With PBEsol, we obtain for an ordered substitutional alloy with Te occupying 1/16 of the Mo sites in Mo in #229 (uncharged Mo15Te ordered cell, symmetry Pm-3m, pulled along [100] under uniaxial stress) (remark: not checked against measurements; earlier instabilities weren't tested) a theoretical tensile strength, taken at the first true-stress peak of 22.2 GPa, an engineering tensile strain at peak stress of 12.5 % and a relative change in theoretical tensile strength σth vs. the pure host of -26.2 %.
Calculations on Ba on Hf's site next to Ta on Hf's site in monoclinic HfO2 in P21/c (net spin 1 μB at charge 0 and 0 μB at charge -1, in a metastable form at charge -1) with HISS (remark: one charge is never the lowest (negative U); the host also self-traps holes; from an extrapolated curve; such barriers missed their lab check, and real ones can be far lower) yield a classical activation energy for hole capture at charge -1, from the CC diagram of 0.06 eV.
Calculations on a S_O center in monoclinic Ga2O3 (charge +1, spin 1/2, on the O site with 3 Ga at a mean 1.91 Å, about C1 symmetry, nucleus: Ga with 6 O at 1.92 to 2.06 Å, 3.25 Å from the atom with the most spin) with DD-PBE0 on HSE06 geometries (remark: this charge is never the stable one; the isotropic part lacks core polarization) yield an A_iso(⁶⁹Ga) of -22.8 MHz and an anisotropic part (A∥ − a_iso)/2 of the ⁶⁹Ga hyperfine interaction of -0.38 MHz.
Calculations on the band of the bend of OH bonded to Hf and Si (one mode per cell) at the reacting site after the step O-HfBr3* + H2O → O-HfBr2(OH)* + HBr (earlier: HfBr4 binds at O-H and loses Br as HBr) on hydroxylated α-cristobalite SiO2(101) (single silanols, 4.9 OH/nm²) (1.6 nm² surface cell) with rev-vdW-DF2 (remark: not checked against measurements; the product may have lower forms) yield an infrared band strength per cell for out-of-plane polarisation of 15 km/mol.
With RPBE on rescaled rev-vdW-DF2 geometries, we obtain for Sc in place of one N atom in the top plane of the TiN(100) surface (Sc relaxes off the site) (remark: the same calculation in rev-vdW-DF2 missed its lab check on pure metals; magnetic, but relaxed without spin; metastable, as the impurity lies lower away from the site) a substitutional formation energy of Sc on the N site relative to bulk Sc and NH3(g) − 3/2 H2 of 3.57 eV and an E_seg (vs. equivalent site 4.3 Å deep, negative when this site is preferred) of -5.72 eV.
Calculations on an O atom (neighbours Zn at 2.08 Å (which has 4 O), In at 2.11 Å (4 O), In at 2.11 Å (5 O), In at 2.35 Å (6 O); 1.98 Å from the defect) at an O vacancy (charge +2; the missing O was bonded to 2 In and 2 Zn; nearest metals Zn at 2.1 Å, In at 2.3 Å, In at 2.3 Å, Zn at 2.4 Å and Zn at 3.5 Å) in amorphous In-Ga-Zn-O (In:Ga:Zn = 2:1:3) with r²SCAN with a full core hole (remark: such values missed their lab check; a learned potential made the glass) yield an O K-edge XAS onset shift vs. the same atom in the defect-free structure of -0.31 eV and an O K-edge XAS centroid shift vs. the same atom in the defect-free structure of -0.02 eV.
With HSE06, we obtain for a Sn_P center in zincblende GaP in #216 (ground-state configuration in each charge state) (remark: the spin is unsure; not checked against measurements) a Fermi level above EV at which the stable charge state changes between +1 and 0, for a hydrostatic volume change of -1.5% of 0.192 eV, a Fermi level above EV at which the stable charge state changes between +1 and 0, for a hydrostatic volume change of +1.5% of 0.208 eV, a defect level (+1/0) above Ev with -2% biaxial strain in the (001) plane, in the energetically preferred orientation of 0.164 eV, a defect level (+1/0) above Ev with +2% biaxial strain in the (001) plane, in the energetically preferred orientation of 0.082 eV, a defect level E(+1/0) − Ev in the most stable orientation, uniaxially stressed along [110] to -1% strain of 0.125 eV and a defect level E(+1/0) − Ev in the most stable orientation, uniaxially stressed along [110] to +1% strain of 0.188 eV.
Calculations on the reaction Mg-O + NH3 → Mg-NH2 + H-O of one molecule with one Mg-O bond in MgSiO3 (amorphous) (single typical site, bond length 2.09 Å, first shell of target Mg: 5 O, of leaving O: 1 Si and 3 Mg, angles to the bond at O: 91°, 95°, 104°) with PBE0-D3(BJ) on r²SCAN+rVV10 geometries (remark: a learned potential made the glass) yield a computed E_LUMO − E_HOMO at Γ for the starting cell without the molecule of 6.20 eV, a computed zone-center band gap of the supercell with the intact molecule next to the reaction site of 5.90 eV and a computed Γ–Γ gap of the periodic cell in the product configuration of 5.93 eV.
With r²SCAN+rVV10, we obtain for Hf0.75Zr0.25O2 + 6.25 at.% Mg (cation basis), orthorhombic Pbca, antipolar, with 3.12% of O sites empty to balance the dopant charge (fully relaxed Hf23Zr7Mg2O62 supercell, one special quasi-random structure) (remark: not checked against measurements) a computed electronic band gap (counting any defect levels) of 4.3 eV.
With HSE06, we obtain for the Y_Al–Ga_Al complex in α-Al2O3 (charge +1, spin 1/2, about C1 symmetry, nucleus: Al with 6 O at 1.80 to 2.02 Å, 2.0 Å from the atom with the most spin) (remark: the isotropic part lacks core polarization) a smallest-magnitude principal component of A(²⁷Al) of -9.94 MHz, an aluminum-27 A-tensor principal value ranked second by magnitude of -11.8 MHz and an aluminum-27 A-tensor principal value with the largest magnitude of -12.3 MHz.
With PBEsol, we obtain for the band of the Zr-O stretch of O bonded to Hf and Zr (mixed with the antisymmetric Zr-O stretch of O bonded to Hf and three Zr; one mode per cell) at the reacting site before the step O-HfCl3* + H2O → O-HfCl2(OH)* + HCl (earlier: HfCl4 binds at O-H and loses Cl as HCl) on hydroxylated monoclinic ZrO2(-111), with 4.5 bridging OH per nm² (1.3 nm² cell) (remark: such values missed their lab check in r2SCAN+rVV10; less sure, as it couples to atoms that were held) a harmonic vibrational frequency of 577 cm-1.
With r²SCAN molecular dynamics, we obtain for one impact of a neutral 25 eV Cl atom on Si(100)-(2×1):Cl with one Cl per dimer Si atom (normal-incidence trajectory, lateral offset 1.91 Å from Si (1.2 Å below top) and 0.14 Å from Si (2.5 Å below top), T = 0 K, depths from the top host atom (positive into the slab)) (remark: the slab is thin for this impact; one trajectory, not a mean) a depth of the incident particle at 545.4 fs of 1.62 angstrom.
With r²SCAN+rVV10, we obtain for Y/W co-substituted Pca2₁ ZrO2 (Y on 6.25% of cation sites, W on 3.12% of cation sites) (fully relaxed Zr29Y2WO64 supercell, one special quasi-random structure) an effective number of nearest neighbors of Y of 6.7, a mean bond length of yttrium atoms of 2.263 angstrom, an effective number of nearest neighbors of Zr of 6.7, a mean bond length of zirconium atoms of 2.146 angstrom, an effective number of nearest neighbors of W of 6.1 and a mean bond length of tungsten atoms of 1.965 angstrom.
With r²SCAN+rVV10, we obtain for one HF molecule on free-standing graphene with an N_4V_2 defect (a divacancy whose 4 rim atoms are N) (at the transition state for permeation) a guest-induced pore widening (mean lateral shift of the nearest atoms away from the guest) of 0.09 angstrom, a maximum displacement magnitude u_max among sheet atoms of 0.64 angstrom, a sheet deformation energy of 1.28 eV and a total m_spin of 0.00 μB.
Calculations on the band of the antisymmetric deformation of CH3 bonded to Ga (4 modes per cell) at the reacting site before the step O-GaMe2* + H2O → O-GaMe(OH)* + CH4 (earlier: GaMe3 binds at O-H and loses Me as CH4) on a-InGaZnO4 terminated by OH at an areal density of 6.9 nm⁻² (1.2 nm² surface cell) with r²SCAN+rVV10 (remark: such values missed their lab check in r2SCAN+rVV10; one small patch, and a learned potential made the glass) yield a harmonic frequency ω of the band's lowest-frequency mode of 1437 cm-1 and an ω_harm (highest mode of the band) of 1448 cm-1.
With a collision-limit estimate on ωB97M(2)//PBE0-D3(BJ), we obtain for the gas-phase reaction Hf(OMe)3(SMe) → Hf(OMe)3 + SMe (remark: not checked against measurements) an upper-limit estimate of log10(k∞ / s⁻¹) at T = 200 °C of -21.9, an upper-limit estimate of log10(k∞ / s⁻¹) at T = 300 °C of -14.7 and an upper-limit estimate of log10(k∞ / s⁻¹) at T = 400 °C of -9.6.
With LC-ωPBE-D3(BJ)/SMD//B3LYP-D4, we obtain for the aqueous cleavage of the Si-Ge bond of Si(OH)2-Ge on an edge of a ten-atom cage cut from silicon and capped with H, as on a (100) face, with Si elsewhere (a cluster model of SiGe) by HF (3 additional explicit waters, etchant concentration 1 mol/L, associative mechanism, alternative to the lowest-energy path located) (remark: this method missed its lab check; ωB97M-V's barriers for Ge and SiGe are far above those from measured etch rates) a Gibbs energy of activation at 25 °C taken as the largest increase from the reactants or any preceding minimum of 66.1 kJ mol⁻¹.
Calculations on SiICH3* scission to SiCH3* + I* on Si-terminated ZrSi2 (021) (axis convention c < a < b) with rev-vdW-DF2 (remark: this method missed its lab check) yield a transition-state energy relative to the adsorbed reactant of 0.10 eV.
With r²SCAN+rVV10, we obtain for a free-standing (101) film of 6 cation layers cut from tetragonal (P42/nmc) Hf0.5Zr0.5O2 (indexed on a 3.6 × 3.6 × 5.2 Å cell, Hf and Zr in alternate planes, bare, doped with 1 Ce for Hf per 45 Å² cell, dopants in the second cation layer) (remark: not checked against measurements; the k-mesh can miss a band edge) an ionization potential (IP) at the face nearest the dopants of 7.09 eV, an ionization energy at the surface far from the dopants of 7.15 eV, an electron affinity (E_vac − EC), near-dopant face of 5.11 eV, an electron affinity of the far surface of 5.17 eV and a computed electronic band gap (counting any surface states) of 2.0 eV.
With LAK on r²SCAN geometries, we obtain for an O atom (bonded to 1 In, 1 Ga and 1 Zn; 2.72 Å from the defect) at an O vacancy holding one H (charge +1; as H on metal; the missing O was bonded to 1 In and 2 Ga; nearest metals Ga at 2.0 Å, In at 2.1 Å, Ga at 2.2 Å, Ga at 3.1 Å and In at 3.6 Å) in amorphous In-Ga-Zn-O (In:Ga:Zn = 1:4:1) (remark: such values missed their lab check; a learned potential made the glass) a ¹⁷O quadrupole coupling C_Q (eQV_zz/h) of 5.42 MHz.
With HSE06, we obtain for a Pt_In center in bixbyite In2O3 in #206 (In site with S6 point symmetry, q = +2, N_unpaired = 1) a Pt–O distance to the 2 nearest O neighbors of 1.95 angstrom, a harmonic platinum–oxygen stretch constant for the 2 closest oxygen atoms of 13.2 eV/Å², a platinum–oxygen separation for the 3rd to 4th closest neighbouring oxygen atoms of 2.01 angstrom, a k_stretch(Pt–O) for the 3rd–4th nearest O of 9.7 eV/Å², an interatomic distance r between Pt and its 5th–6th closest O atoms of 2.03 angstrom and a radial spring constant between platinum and the 5th to 6th closest oxygen atoms of 10.4 eV/Å².
Calculations on Ruddlesden-Popper Ba5Ti4O13 (stress-free, space group Fmm2, the ideal Ruddlesden-Popper cell's axes a ≤ b, single domain at 0 K and fixed strain) with LDA (remark: the same calculation in r2SCAN+rVV10 missed its lab check; functionals disagree over twofold along one direction; the cell is polar, so this may be a frozen ferroelectric's response) yield a static dielectric constant along a of 105, a static permittivity εb of 105 and a static dielectric constant along c of 47.9.
Calculations on the reaction SiCl4* → SiCl3* + Cl* on Si-terminated IrSi(011) (axes b < a < c) precovered with 7.6 Si per nm² (1.57 nm² cell) with RPBE//rev-vdW-DF2 (remark: the saddle is mainly another motion than the bond's breaking; it binds differently on the clean surface) yield a transition-state destabilization relative to the clean surface, both energies referenced to the gas (positive = less stable) of -0.40 eV.
With r²SCAN+rVV10//rev-vdW-DF2, we obtain for BH2(ads) on Cl-precovered Ru(0001) with an Cl areal density of 6.9 × 10^14 cm⁻² (supercell area of 1.02 nm²) (remark: the same calculation in rev-vdW-DF2 missed its lab check on clean surfaces) a formation energy with BH3(g) and H2(g) as reference states of -1.77 eV and an adsorption energy relative to that on the clean surface (positive = destabilized) of 0.79 eV.